Simulation summary

the formation of NiCl* and Cl* from NiCl2* on the Al/Ni-terminated NiAl(110) slab with C2H5 preadsorbed at a surface density of 5.3 nm⁻² (0.94 nm² cell) was studied in rev-vdW-DF2 (remark: the layer has a lower arrangement that the search missed; the saddle has no imaginary mode on a rigid slab; counts from the reactant's rearranged layer; the top may be too high, as its layer is in a higher form than the reactant's), where its Ni-Cl distance in the transition state (breaking bond) equals 2.54 Å, its net Bader charge on the adsorbate in the transition state equals -1.64 e and its zero-point correction to the forward barrier equals -0.02 eV.
Within rev-vdW-DF2, the reaction NiCl2* + H* → NiCl* + HCl* on Al-terminated Ni2Al3(10-11) (remark: the saddle is only one stage's, and another may be higher; DFT didn't follow the whole path) is found to have a Ni-Cl distance in the transition state (breaking bond) of 3.34 Å, a Cl-H distance in the transition state (forming bond) of 1.30 Å, a magnitude of the transition state's imaginary frequency (rigid slab) of 31 cm-1, a net Bader charge on the adsorbate in the transition state of -2.24 e and a zero-point correction to the forward barrier of 0.01 eV.